Computed values

YScAu2Ga2 (P-3m1); r2SCAN+SOC; ΔHf: -0.9 eV atom⁻¹
trigonal As2 La1 Ni2 Zn1 (P-3m1); DFT (r2SCAN); ΔHf: -0.7 eV atom⁻¹
monoclinic Ge2 Si2 Ti1 W1 (C2); MS-B86bl; ΔHf: -0.3 eV atom⁻¹
rhombohedral Pb4 Sn1 Te5 (R-3m); rev-vdW-DF2; ΔHf: -0.4 eV atom⁻¹
cubic Cs3 H1 O4 Se1 (P-43m); MACE-MPA-0 (machine-learned potential); ΔHf: -1.2 eV atom⁻¹
orthorhombic Cl3 In2 Na1 (Immm); DFT (r2SCAN); ΔHf: -1.3 eV atom⁻¹
Co2Zn2Si (P-3m1); DFT (LDA); ΔHf: -0.2 eV atom⁻¹
Zr2NbC3 (I4/mmm); DFT (r2SCAN); ΔHf: -0.9 eV atom⁻¹
hexagonal Ir2 Te1 (P6_3/mmc); DFT (r2SCAN); ΔHf: 0.3 eV atom⁻¹
tetragonal Al2 Ir2 Ni1 Pt1 (P4mm); PET-OMat-S (machine-learned potential); ΔHf: -0.6 eV atom⁻¹
monoclinic Br2 Cd1 Cl1 Rb1 (P2_1/m); LAK (remark: doubtful: it includes the strain energy of another functional's geometry); ΔHf: -1.7 eV atom⁻¹
YScSeS (Pm); hybrid DFT (HSE06); ΔHf: -2.0 eV atom⁻¹
rhombohedral K1 Rh1 Te2 (R-3m); WC (remark: doubtful: it includes the strain energy of another functional's geometry); ΔHf: -0.6 eV atom⁻¹
triclinic ordered PtI0.5Br1.5 (P1); DFT (r2SCAN); ΔHf: -0.4 eV atom⁻¹
monoclinic Al2 As3 B4 P1 Sb2 (Cm); PET-OMat-S (machine-learned potential); ΔHf: 0.1 eV atom⁻¹
tetragonal Co4 Fe3 Ga1 (P4/mmm); hybrid DFT (HSE06); ΔHf: -0.4 eV atom⁻¹
hexagonal N3 Nb1 V1 Zr1 (P6_322); MACE-MPA-0 (machine-learned potential); ΔHf: -1.0 eV atom⁻¹
cubic Au1 I1 Rb2 (Fm-3m); SCAN+rVV10; ΔHf: -1.1 eV atom⁻¹
Zr5C (R-3m); PET-OMAD-S (machine-learned potential); ΔHf: -0.3 eV atom⁻¹
LiAgO (F-43m); DFT (LDA); ΔHf: -0.8 eV atom⁻¹
trigonal I1 Ir1 Te1 (P3m1); rev-vdW-DF2; ΔHf: -0.3 eV atom⁻¹
tetragonal Ir1 Pt4 (I4/m); hybrid DFT (HSE06); ΔHf: 0.0 eV atom⁻¹
Ba4P2O (Cmce); DFT-PBEsol; ΔHf: -1.5 eV atom⁻¹
TiIrRhIn (I-4m2); SCAN+rVV10; ΔHf: -0.8 eV atom⁻¹